Simulation summary

NiB (nickel monoboride) in No. 194
functional: DFT-PBEsol
average DOS within approximately ±0.2 eV of the Fermi level: 0.548 states/eV per atom
avg. Fermi velocity vF: 3.932 10⁵ m/s

PdF2 (palladium difluoride) in No. 141, constrained to the PdO2 lattice
functional: DFT-PBE
remark: doubtful
average DOS within approximately ±0.2 eV of the Fermi level: 0.676 states/eV per atom

AuCoSn2 in Pmma
functional: AM05
average DOS within approximately ±0.2 eV of the Fermi level: 0.501 states/eV per atom

AgZnH2 in No. 123
functional: SCAN
average DOS within approximately ±0.2 eV of the Fermi level: 0.156 states/eV per atom
avg. Fermi velocity vF: 11.57 10⁵ m/s

gamma-zirconium monohydride in No. 131
functional: DFT-PBE
average DOS within approximately ±0.2 eV of the Fermi level: 0.544 states/eV per atom
avg. Fermi velocity vF: 3.519 10⁵ m/s

face-centered cubic gold
functional: DFT-PBEsol
average DOS within approximately ±0.2 eV of the Fermi level: 0.293 states/eV per atom
avg. Fermi velocity vF: 13.16 10⁵ m/s

Zr3Ti2N5 in No. 12, shear strain of +6.75% between the [001] and [010] directions
functional: r2SCAN+rVV10
average DOS within approximately ±0.2 eV of the Fermi level: 0.384 states/eV per atom

TaVMo in No. 156
functional: PW91
average DOS within approximately ±0.2 eV of the Fermi level: 1.079 states/eV per atom
avg. Fermi velocity vF: 3.876 10⁵ m/s